DFT results

With optB88-vdW//rev-vdW-DF2, we obtain for Ti(CH3NCH2)(N(CH3)2)3 adsorbed on Si/Ti-terminated C54-TiSi2(131) (axes a < b < c) (remark: the same calculation in rev-vdW-DF2 missed its lab check) a formation energy w.r.t. Ti(s) + CH4(g) + NH3(g) + H2(g) of 2.49 eV.